crystal; space group; system; functional; surface formation energy [J/m2]
Cd5TeSe4; I-4; (310) surface; r2SCAN+rVV10; 0.6
Cr3Si-type Mo3Pt; -; (111) surface; r2SCAN+rVV10; 3.3
orthorhombic Ba2Sc2O5; Ima2, #46; (211) surface; r2SCAN+rVV10; 1.1
tetragonal Ta3W2; I4/mmm, #139; (001) surface; r²SCAN; 2.9